Computed values

Task: estimate the HSE06-D3(BJ)//r2SCAN+rVV10 result for the reaction Mo(CO)6 → Mo(CO)5* + CO on aminated m-HfO2(001) slab carrying bridge-bonded NH2 (3.8 nm⁻²) and bridge-bonded OH (3.8 nm⁻²) (1.06 nm² supercell) (remark: not checked against measurements; the slab has a lower form).
Answer: energy of the adsorbed products relative to the separated reactants -0.02 eV, energy of the separated products relative to the separated reactants 0.17 eV and desorption energy of the gaseous by-product 0.19 eV

Q: What does HSE06-D3(BJ)//r2SCAN+rVV10 give for the reaction O-H* + Mn(EtCp)2 → O-Mn(EtCp)* + EtCpH (Mn(EtCp)2 = bis(ethylcyclopentadienyl)manganese) on amorphous SiO2 with 4.1 OH per nm² (1.45 nm² cell) (remark: not checked against measurements; one patch of a glass that a learned potential made; the gas's spin state is unsure; the slab has a lower form)?
A: The energy of the adsorbed products relative to the separated reactants is -1.80 eV, the energy of the separated products relative to the separated reactants is -0.49 eV and the overall energy change from isolated reactants to isolated products (with annealing of the surface) is -0.88 eV.